Calculated properties

Ga2InP3 in I-4m2, substitutional Si on the Ga site (Si_Ga), substituted fraction x = 1/10 by GGA-PBEsol => cell parameter a 3.954 Å, c lattice constant 16.68 Å, mean dopant-site bond length (CN = 4) 2.293 Å, volume change per atom -0.146 %
AlAs2Ga2N in Pm by GGA-PBEsol => ΔE_f -0.3 eV per atom
Sc3Al2N5 in C2/m by r²SCAN => harmonic mean of the directional hole effective masses 0.426 m_e
Al2Ga4Se5S, sheet by PW91 (remark: doubtful) => conduction band minimum below the vacuum level 3.7 eV
In5P2Sb3(100) in Imm2, thickness t = 4.4 Å by r²SCAN => conduction band minimum below the vacuum level 3.6 eV
HfSi2Ta in R-3m by GGA-PBE => average DOS within approximately ±0.2 eV of the Fermi level 0.519 states/eV per atom, average electron speed at the Fermi level 4.874 10⁵ m/s
rock salt lead telluride in Fm-3m, substitutional Ga on the Pb site (Ga_Pb), substituted fraction x = 1/16 by GGA-PBE => cell parameter a 6.523 Å, mean dopant-site bond length (CN = 6) 3.159 Å, volume change per atom -1.404 %
Sb2SeTe2, substitutional Br on the Se site (Br_Se) in a sheet, 14.3% Br-doped, at an in-plane biaxial strain of +0.75% by GGA-PBE (remark: doubtful) => electron work function 4.5 eV